First-principles data

reduced-density amorphous InGaZnO4 (ρ = 4.75 g cm⁻³), 8 O atoms (those within 4 Å of the defect) at an O vacancy holding one H (charge -1; as H on metal; the missing O was bonded to 2 In and 1 Ga; nearest metals Ga at 1.6 Å, In at 2.3 Å, Ga at 3.3 Å, In at 3.6 Å and In at 3.7 Å) by r²SCAN (remark: not checked against measurements; a learned potential made the glass; metals trap two of the electrons, and in HSE06 such forms are almost never as stable as charge +1; without the cell's charged background, about 0.2 eV higher per unit of positive charge) -> mean O 1s ΔBE (initial state, same atoms, defective minus defect-free) -0.23 eV
amorphous WO3 with 4.1 OH per nm² (a model of tungsten's native oxide), reaction O-H* + HfCl4 → O-HfCl3* + HCl at a full inhibitor layer of bis(dimethylamino)dimethylsilane (bound by SiMe2(NMe2)2 + 2 H* → SiC4H13N* + C2H7N; 2.0 per nm²), less one molecule per cell,, 1.46 nm² cell, gas at 10 Pa by transition-state theory on optB88-vdW//r2SCAN+rVV10 (remark: not checked against measurements; an unconfirmed saddle; one patch of a glass that a learned potential made; with estimated vibrations) -> Arrhenius activation energy of the surface reaction starting from the adsorbed state at 250 °C 0.62 eV, log k (base 10, k in s⁻¹) for the surface reaction from the adsorbed state at 250 °C 7.2, log10(k_−1/s⁻¹) for the reverse step at 250 °C 6.0, log10 γ (γ = reaction probability per collision) at 250 °C 0.0
CH3N(CH)CH3(a) → CH3N(C)CH3(a) + H(a) on the Co(0001) facet by harmonic transition-state theory on rev-vdW-DF2 (remark: this method missed its lab check on barriers) -> log10 of the reverse rate constant in s⁻¹ at 300 °C, per site at unit coverages 5.1
hydroxylated monoclinic ZrO2(-111) with 4.5 bridging OH nm⁻², reaction O-[C5H13O2Si]* + MoO2Cl2 → O-MoO2Cl* + [C5H13O2Si]Cl* at a full inhibitor layer of trimethoxy(propyl)silane (bound by Si(nPr)(OMe)3 + H* → SiC5H13O2* + CH4O; 2.3 per nm²), less one molecule per cell,, in-plane cell area 1.33 nm², pressure of the gas 10 Pa by transition-state theory on HSE06-D3(BJ)//r2SCAN+rVV10 (remark: not checked against measurements; with estimated vibrations) -> log k (base 10, k in s⁻¹) for the surface reaction from the adsorbed state at 400 °C -4.2
unsupported 6-cation-layer HfO2 (010) slab cleaved from the monoclinic P21/c phase, 1 HF adsorbed on each surface per 26 Å² cell by r2SCAN+rVV10 (remark: not checked against measurements) -> surface energy (mean of both faces, relative to the crystal and free HF at 0 K) 0.52 J m⁻², relative energy ΔE taking the bulk m-phase (P21/c) and isolated HF at 0 K as zero 142.1 meV per cation, reaction energy per HF taken up by the bare film (negative if exothermic) -2.101 eV
amorphous In-Ga-Zn oxide (In:Ga:Zn = 1:1:2), O atom (bonded to 2 In and 1 Ga at 1.86 to 2.09 Å), defect-free, quenched sample 3 by LAK on r2SCAN geometries (remark: such values missed their lab check; a learned potential made the glass) -> oxygen-17 quadrupolar coupling C_Q 4.88 MHz
hydroxylated α-cristobalite SiO2(101) (single silanols, 4.9 OH/nm²), band of the torsion of OH bonded to Si (the lower in wavenumber of 2 such; one mode per cell) at the reacting site after the step O-H* + SiPh(OMe)3 → O-SiPh(OMe)2* + MeOH, 1.6 nm² per periodic cell by r2SCAN+rVV10 (remark: not checked against measurements; the product may have lower forms; less sure, as it couples to atoms that were held) -> per-cell infrared absorption intensity for light polarized normal to the surface 38 km/mol
wurtzite-phase Al0.67Sc0.33N(0001) layer between two platinum (111) contacts held at the same potential, 8 cation planes thick, ordered alloy with zigzag chains of the rarer cation, fcc Pt strained to fit the film, abrupt single-domain model, with Al in place of all the outermost cations at its top interface, at the top electrode by spin-polarized r2SCAN+rVV10 on geometries relaxed without spin (remark: the same calculation in r2SCAN+rVV10 missed its lab check; includes any change in the interface's bonding) -> ΔφBn on switching P from pointing toward the electrode to pointing away from it 0.04 eV
process Br2 + Ga(OH)2(PH2)(H2O) → PH2Br + GaBr(OH)2(H2O) in the aqueous phase, 1 mol dm⁻³ in pure water, undissociated forms, no explicit solvent by r2SCAN-D4/SMD//B3LYP-D4 (remark: checked against only a few measurements) -> Gibbs free energy of reaction at 25 °C -204.6 kJ/mol
the reaction CH3CC(O)CCHCHC* → CH2CC(O)CCHCHC* + H* on Ir(111) by harmonic transition-state theory on rev-vdW-DF2 (remark: this method missed its lab check on barriers) -> log10 of the forward rate constant in s⁻¹ at 200 °C 10.3, log10 of the forward rate constant in s⁻¹ at 300 °C 10.9, log10 of the forward rate constant in s⁻¹ at 400 °C 11.3, log10 of the reverse rate constant in s⁻¹ at 300 °C, per site at unit coverages 7.7
one Ni atom on suspended single-layer 1H-MoSe2 containing one Mo vacancy by HSE06+rVV10 on r2SCAN+rVV10 geometries (remark: the same calculation in r2SCAN+rVV10 missed its lab check) -> maximum binding energy over all sites, relative to the free atom (positive = bound) 6.53 eV, ETS − E_free atom for penetration through the sheet -6.37 eV, energy at the global minimum site vs. adatom on the pristine sheet -4.55 eV, transition-state energy for passing through the sheet, relative to an adatom on the pristine sheet -4.39 eV
amorphous In-Ga-Zn oxide (In:Ga:Zn = 1:2:1), O atom (bonded to 1 In, 1 Ga and 2 Zn; 3.93 Å from the defect) at interstitial H (charge -1; as H on metal; nearest metals Ga at 1.7 Å, Zn at 1.7 Å, Ga at 2.5 Å, Zn at 2.7 Å and Ga at 3.0 Å) by LAK on r2SCAN geometries (remark: such values missed their lab check; a learned potential made the glass; usually not the lowest form at this charge; includes a lasting rearrangement of the glass) -> oxygen-17 quadrupolar coupling C_Q 2.90 MHz
a-Al2O3 (7.2 OH/nm²), reaction [C4H4N]* + MoCl5 → Cl* + [C4H4N]MoCl4 at a full inhibitor layer of pyrrole (bound by pyrrole + OH* → C4H4N* + H2O; 2.7 per nm²), less one molecule per cell,, in-plane cell area 1.11 nm² by r2SCAN+rVV10 (remark: not checked against measurements; one patch of a glass that a learned potential made; the slab has a lower form) -> ΔEr for non-interacting reactants going to non-interacting products -0.19 eV
process HBr + Ge(OH)3(OSiH3) → SiH3(OH) + GeBr(OH)3 in the aqueous phase, 1 mol dm⁻³ in pure water, undissociated forms, no explicit solvent by LC-ωPBE-D3(BJ)/SMD//B3LYP-D4 (remark: checked against only a few measurements) -> Gibbs free energy of reaction at 25 °C -26.8 kJ/mol
TiN(111) ending in a complete oxygen layer at the would-be nitrogen sites, with every third O atom bonded to H, reaction O-H* + WF6 → O-WF5* + HF, in-plane cell area 0.93 nm², pressure of the gas 10 Pa by transition-state theory on rev-vdW-DF2//r2SCAN+rVV10 (remark: this method missed its lab check on sticking probabilities) -> log10(k_−1/s⁻¹) for the reverse step at 250 °C 8.0, log10 γ (γ = reaction probability per collision) at 250 °C -4.7
the reaction HN(CH3)2* → N(CH3)2* + H* on Si-terminated TiSi(210) (axes b < c < a) by harmonic transition-state theory on rev-vdW-DF2 (remark: this method missed its lab check on barriers) -> log10 of the forward rate constant in s⁻¹ at 200 °C 4.0, log10 of the forward rate constant in s⁻¹ at 300 °C 5.8, log10 of the forward rate constant in s⁻¹ at 400 °C 7.0, log10 of the reverse rate constant in s⁻¹ at 300 °C, per site at unit coverages 7.6, log₁₀ of the surface reaction probability per collision from the gas phase at 300 °C -0.1